First-principles data

Task: estimate the GW (G₀W₀@HSE06) result for stannite-type Cu2CdGeTe4 ([001] axis strained uniaxially by +1.6%).
Answer: computed smallest direct gap 0.633 eV

Task: estimate the GLLB-SC result for SnGeO4 (I-4m2) (+2% biaxial strain in the (001) plane).
Answer: computed smallest direct gap 3.847 eV

Task: estimate the HSE06 result for Cd2Sn2P3Sb (C2) (+3% biaxial strain in the (010) plane).
Answer: computed smallest direct gap 0.521 eV

Q: What does r2SCAN+rVV10 give for SrNiSeO6 (P312)?
A: The computed smallest direct gap is 1.666 eV.

Q: What does HISS give for orthorhombic Si2CN4 (Aea2) ([100] axis strained uniaxially by -1.2%)?
A: The computed smallest direct gap is 6.607 eV, the energy relative to the unstrained cell is 0.939 meV/atom and the uniaxial stress, positive in tension is -1.935 GPa.

Task: estimate the mBEEF result for Sr4SeTe3 (Cmmm).
Answer: computed smallest direct gap 2.528 eV

Q: What does HSE06 give for rhombohedral CaZrN2 (R-3m) (at 3 GPa)?
A: The computed smallest direct gap is 2.122 eV.

Q: What does WC give for monoclinic Ca4PCl5 (C2/m)?
A: The computed smallest direct gap is 1.912 eV.

Q: What does evGW@r2SCAN give for rhombohedral BaTiF6 (barium hexafluorotitanate) (R-3m)?
A: The computed smallest direct gap is 10.95 eV.

Task: estimate the HLE17 result for As4O7 (P-1).
Answer: computed smallest direct gap 2.886 eV

Q: What does MN15-L give for tetragonal ordered Mg0.5Hg0.5SiAs2 (I-4)?
A: The computed smallest direct gap is 1.612 eV.

Task: estimate the HSE06 result for Sr2HfSe4 (I4/mmm).
Answer: computed smallest direct gap 1.243 eV